formula; space group; method; result; expt.
Sr5Ti3Si16N28; No. 215; r2SCAN; heat of formation -1.3 eV per atom; -
Mo(N3)2N; No. 99; PBEsol; magnetization M 0.0 Bohr magnetons per atom; -
GaTaO2; No. 51; r2SCAN; V/N 15 Å3/atom; -
rock-salt ThN; Fm-3m; r2SCAN; "mass density 11.83 g/cm^3; formation energy with respect to competing phases -94 meV/atom; cohesive energy 7.09 eV per atom; electronic DOS g(EF) 0.51 per eV per atom"; density = 11.909 g/cm³ (NaCl-type, 298 K, X-ray density), cohesive energy = 1426 kJ/mol (heats of formation)
LiV2F6; No. 150; r2SCAN+U; V/N 11 Å3/atom; -
ScCoGe; No. 62; r2SCAN; magnetization M 0.0 Bohr magnetons per atom; -
ZrNbSi2; No. 14; r2SCAN; magnetization M 0.0 Bohr magnetons per atom; -
Y2CuFeO5; P31m; r2SCAN+U; V/N 14 Å3/atom; -